Simulation summary

Calculations on the (1 0 0) facet of CdK2SiTe4 (I-42m) (12.7-Å-thick slab) with DFT (r2SCAN) yield an ionization potential of 5.50 eV.
Calculations on the (0 0 1) facet of NbO4Rh (P2/c) (7.7-Å-thick slab) with hybrid DFT (HSE06) yield an ionization potential of 6.75 eV.
Calculations on a (110) film of B4CO4 (about 12 Å thick (on the ordered crystal's own axes), with S for the outermost O) with HISS yield an ionization potential of 7.36 eV.
With DFT (r2SCAN), we obtain for a neutral missing cobalt atom in a sheet of ClCoF (36-atom host supercell) (remark: doubtful: it relaxed to a cell whose proportions differ from the given one's by over 8%) an ionization potential of 6.85 eV.
With hybrid DFT (HSE06), we obtain for a (001) film of AgCl (about 8 Å thick) an ionization potential of 6.26 eV.
With hybrid DFT (HSE06), we obtain for the (0 1 0) facet of CuO3V (Cm) (9.4-Å-thick slab) an ionization potential of 5.25 eV.
Calculations on the (0 1 0) facet of alpha-GaHO2 (Pnma) (5.9-Å-thick slab) with HSE12 yield an ionization potential of 8.83 eV.
Calculations on a nanosheet of AgGaP2S6 (C2) (1 layer thick) with TASK yield an ionization potential of 6.03 eV.
With optPBE-vdW, we obtain for a nanosheet of I2S2Ti an ionization potential of 6.03 eV.
Calculations on the (11-20) facet of CsS2Sc (P63/mmc) (9.6-Å-thick slab) with HISS yield an ionization potential of 4.69 eV.
Calculations on the (11-20) surface of CsZnAs (P-6m2) (4.2 Å film) with PBEsol+D3 yield an ionization potential of 2.56 eV.
Calculations on the (1 0 0) facet of MoO6TiV (P42nm) (9.4-Å-thick slab) with DFT (PBEsol) yield an ionization potential of 5.44 eV.
With vdW-DF-cx, we obtain for the (100) surface of BaSrCdPBi (Cmc21) (9.2 Å film) an ionization potential of 3.06 eV.
With hybrid DFT (HSE06), we obtain for the (1 0 0) facet of Hg2S4SeZn3 (I-4m2) (5.9-Å-thick slab) an ionization potential of 6.17 eV.
Calculations on the (010) surface of AlBN2 (Pc) (11.3 Å film) with DFT (r2SCAN) yield an ionization potential of 5.12 eV.
Calculations on a nanosheet of ReSeTe (P-1) (1 layer thick) with HSEsol yield an ionization potential of 5.36 eV.
With HISS+SOC, we obtain for the (11-20) facet of CdO3Sn (R3c) (8.3-Å-thick slab) an ionization potential of 8.07 eV.
With DFT (PBEsol), we obtain for the (1 1 0) facet of Te4Ti (P4/mcc) (9.1-Å-thick slab) an ionization potential of 4.51 eV.
Calculations on a sheet of PbMnBr4 (P2/m) (3 layers) with HLE16 yield an ionization potential of 8.52 eV.
Calculations on the (1 0 0) facet of Cl5NiRb2 (I4mm) (14.1-Å-thick slab) with DFT (PBEsol) yield an ionization potential of 6.23 eV.
With DFT (r2SCAN), we obtain for the (11-20) facet of BiKTe2 (R-3m) (9.0-Å-thick slab) an ionization potential of 4.71 eV.
Calculations on the (101) surface of Mg2GeSe4 (I-42m) (5.2 Å film) with hybrid DFT (HSE06) yield an ionization potential of 6.96 eV.
With SCAN+rVV10, we obtain for the (0 0 1) facet of CaGeO3 perovskite (Pnma) (10.5-Å-thick slab) an ionization potential of 6.46 eV.
Calculations on a nanosheet of NiO2 (R-3m) (4 ML) with LAK yield an ionization potential of 8.81 eV.